DFT results

formula & symmetry & theory & remark & result \\
\hline
Lu2InC & No. 194 & DFT (r2SCAN) & - & modulus of rigidity (G) 54 GPa; Young's modulus (Y) 132 GPa \\
ScCo3C & No. 221 & r2SCAN, for the best-conducting or the mean polarisation & above a zero of ε1 at 0.90 eV that is too damped to count & first plasmon energy Ep (best-conducting or mean polarisation) 15.89 eV \\